Simulation summary

- AuGeAs (space group C2), substitutional tellurium on the arsenic site (Te$_\text{As}$): HSE charge-state transition level (+/0) referenced to the VBM 0.45 eV, charge-state transition level (+/0) under the CBM 0.00 eV
- Y4GeTe4 (space group C2/m), Te on Ge's site: r2SCAN+rVV10 with HSE06 band edges (remark: further charges may be stable; Its formation energy is below zero at every Fermi level, so either the crystal takes up this defect in bulk, or a competing phase that would limit it isn't listed) charge-state transition level (2+/+) referenced to the VBM 0.14 eV, charge-state transition level (2+/+) under the CBM 0.03 eV, charge-state transition level (+/0) referenced to the VBM 0.17 eV, charge-state transition level (+/0) under the CBM 0.01 eV
- SrSeO3 (space group P21/m), Li on Sr's site: HSE (remark: further charges may be stable) charge-state transition level (0/−) referenced to the VBM 0.70 eV, charge-state transition level (0/−) under the CBM 4.45 eV
- Dy$_3$CuGeSe$_7$ (space group P6$_3$), substitutional magnesium on the copper site (Mg$_\text{Cu}$): r2SCAN with HSE06 band edges (remark: 4f levels left out) charge-state transition level (+/0) referenced to the VBM 2.01 eV, charge-state transition level (+/0) under the CBM 0.02 eV